First-principles data

According to r²SCAN, Sr2RuNbO6(211) surface (I4/m) has a surface energy of 1.46 J/m².
According to r²SCAN, Nb5GaSn2(100) surface (I4/mcm) has a surface energy of 2.01 J/m².
According to r2SCAN+rVV10, ordered Ba0.5Ca0.5Sb2(10-3) surface (Pm) has a surface energy of 0.61 J/m².
According to r2SCAN+rVV10, Y3CuSn2(101) surface (Pnma) has a surface energy of 1.21 J/m².
At the r²SCAN level, B20 TcSi(110) surface shows a surface energy of 2.49 J/m².
According to r²SCAN, the (111) surface of Ni2B (I4/mcm) (no spin) has a surface energy of 2.59 J/m².
At the r²SCAN level, the (111) surface of Hf4Re3Al (Pmmm) shows a surface energy of 2.44 J/m².
At the r²SCAN level, the (311) surface of C15 HfW2 (Fd-3m) shows a surface energy of 3.25 J/m².